Computed values

Task: estimate the WC result for Cd substituting for Al (site 2 of 2) in ScAlN2 (P2/m) (1 in 6) (remark: doubtful).
Answer: total spin moment ms of the cell 0.479 μB and maximum local spin moment 0.062 μB

Task: estimate the HSE06 result for Rb2TeSe2 (Cmc21).
Answer: volume per atom 36.5 Å3/atom

Task: estimate the r²SCAN result for the B(N) defect in hexagonal tungsten mononitride (P-6m2, no. 187) (3.7% B).
Answer: length of lattice vector a 2.861 angstrom, unit-cell parameter c 2.881 angstrom, ⟨dNN⟩ (dopant site, 6-fold coordination) 2.197 angstrom and relative variation of the volume per atom 0.325 %

Task: estimate the rVV10 result for a nanosheet of NbV3Te8 (R-3m, no. 166) (1 layer).
Answer: E_f -0.15 eV per atom